1. o-HfO2 (No. 29), H_i-F_O, charge -2, at a 3-fold site of O, C1 symmetry, local vibrational mode: the 2nd highest of 3: PBEsol at r²SCAN's lattice harmonic vibrational frequency (96-site supercell, single k-point) 1278 cm^-1
2. diamond cubic Si (Fd-3m), Pt on Si's site next to S on Si's site, charge -2, C1 symmetry, local vibrational mode: the highest of 2, an asymmetric Si-S-Si stretch: RPBE at r²SCAN's lattice harmonic vibrational frequency (64-site supercell, single k-point) 570 cm^-1
3. (101) surface of α-cristobalite SiO2 with 4.9 Q³ silanols/nm², band of the symmetric Mo-Cl stretch of Cl bonded to Mo (one mode per cell) at the reacting site before the step O-MoCl4* + AlMe3 → O-MoMeCl3* + AlMe2Cl (earlier: MoCl5 binds at O-H and loses Cl as HCl), 1.6 nm² cell: rev-vdW-DF2 (remark: such values missed their lab check in r2SCAN+rVV10) harmonic vibrational frequency 392 cm^-1
4. AlN(10-10) slab with a single H adsorbed on every top-layer N and a single NH2 on every top-layer Al, band of the N-C stretch of CH3 bonded to N (mixed with the N-C stretch of CH2 bonded to C and N; C-C stretch of CH3 bonded to C; the highest in wavenumber of 3 such; one mode per cell) at the reacting site after the step N-H* + Hf(NEtMe)4 → N-Hf(NEtMe)3* + HNEtMe, 0.9 nm² cell: rev-vdW-DF2 (remark: the product may have lower forms) harmonic vibrational frequency 1114 cm^-1
5. β-phase Si3N4 (0001) surface with areal densities of 6.0 NH2/nm² and 6.0 NH/nm², band of the wag of CH2 bonded to C and N (mixed with the umbrella of CH3 bonded to C; 2 modes per cell) at the reacting site before the step N-Hf(NH2)(NEtMe)2* + NH3 → N-Hf(NH2)2(NEtMe)* + HNEtMe (earlier: Hf(NEtMe)4 binds at N-H and loses NEtMe as HNEtMe, then NH3 replaces the grafted group's NEtMe with NH2, releasing HNEtMe), 1.5 nm² cell: r²SCAN+rVV10 (remark: such values missed their lab check in r2SCAN+rVV10) intensity-weighted band centre (harmonic) 1385 cm^-1
6. clean Ru(0001) surface, band of the antisymmetric Ru-N stretch of NH2 bonded to two Ru (one mode per cell) at the reacting site before the step NH2* → NH* + H* (earlier: NH2 is adsorbed alone), 1.0 nm² cell: DFT (PBEsol) (remark: such values missed their lab check in r2SCAN+rVV10) harmonic vibrational frequency 346 cm^-1
7. OH-terminated amorphous Al2O3 (7.2 OH nm⁻²), band of the symmetric Si-C stretch of CH3 bonded to Si (mixed with the Al-O stretch of O bonded to Al and Si; one mode per cell) at the reacting site after the step O-H* + SiMe3(NMe2) → O-SiMe3* + HNMe2, 1.1 nm² cell: rev-vdW-DF2 (remark: such values missed their lab check in r2SCAN+rVV10; one small patch, and a learned potential made the glass; the product may have lower forms) harmonic vibrational frequency 634 cm^-1
8. amorphous InGaZnO4 with 6.9 OH per nm², band of the antisymmetric C-H stretch of CH3 bonded to C (mixed with the antisymmetric C-H stretch of CH2 bonded to C and Zn; 3 modes per cell) at the reacting site after the step O-H* + ZnEt2 → O-ZnEt* + C2H6, 1.2 nm² cell: rev-vdW-DF2 (remark: such values missed their lab check in r2SCAN+rVV10; one small patch, and a learned potential made the glass; the product may have lower forms) intensity-weighted band centre (harmonic) 2984 cm^-1
9. H-passivated diamond(111) with a single H on each top-layer C, band of the antisymmetric N-C stretch of CH3 bonded to N (mixed with the rock of CH3 bonded to N; 3 modes per cell) at the reacting site after the step C-H* + Hf(NMe2)4 → C-Hf(NMe2)3* + HNMe2, 0.9 nm² cell: rev-vdW-DF2 (remark: the product may have lower forms) intensity-weighted band centre (harmonic) 1133 cm^-1
10. zinc blende Si0.5Ge0.5 (No. 216), Va_Si-B_Ge, an ordered alloy, charge +1, C3v symmetry, local vibrational mode: the highest of 4, 2-fold degenerate: PBEsol at r²SCAN's lattice harmonic vibrational frequency (64-site supercell, single k-point) 678 cm^-1
11. clean ZnO(10-10) (wurtzite), band of the symmetric Mo-O stretch of O bonded to Mo and three Zn (mixed with the Zn-O stretch of O bonded to Mo and three Zn; one mode per cell) at the reacting site after the step MoO2Cl2 → MoO2Cl* + Cl*, 1.3 nm² cell: r²SCAN+rVV10 (remark: such values missed their lab check in r2SCAN+rVV10; the product may have lower forms) harmonic vibrational frequency 588 cm^-1
12. GaAs, H_i-N_As, charge 0, C3v symmetry, local vibrational mode: the 2nd highest of 4, a bend or wag of H across its bond to N, 2-fold degenerate: r2SCAN meta-GGA harmonic frequency 966 cm^-1, harmonic vibrational frequency (64-site supercell, single k-point) 965 cm^-1, wavenumber ν̃ in the harmonic approximation for ²H on the defect's H site 705 cm^-1, harmonic frequency ω with nitrogen-15 substituted for the defect's nitrogen-14 atom 964 cm^-1
13. GaN, F_i-Be_Ga, charge -1, Cs symmetry, local vibrational mode: the highest of 7, shared by the defect's Be and F: PBEsol at r²SCAN's lattice harmonic frequency 802 cm^-1
14. Ge, Si_Ge-Bi_Ge, at the measured lattice, charge +1, C3v symmetry, local vibrational mode: the 2nd highest of 2, mainly a stretch of Bi-Si: RPBE harmonic vibrational frequency (64-site supercell, single k-point) 329 cm^-1
15. rutile GeO2 (No. 136), Va_O-Si_Ge, charge 0, C2v symmetry, local vibrational mode: the highest of 2, mainly a stretch of O-Si: RPBE at r²SCAN's lattice (remark: its lab check passed, but had no case like this) harmonic frequency 909 cm^-1
16. Ir(111) with a (2×2) O adlayer at quarter-monolayer coverage in fcc hollows, band of the bend of CH bonded to two C and Pt (the 5th highest in wavenumber of 6 such; one mode per cell) at the reacting site after the step Pt(MeCp)Me3 → C9H15Pt* + H* (Pt(MeCp)Me3 dissociates at a C-H bond of the ring's methyl), 1.0 nm² cell: DFT (PBEsol) (remark: such values missed their lab check in r2SCAN+rVV10; the product may have lower forms) harmonic vibrational frequency 892 cm^-1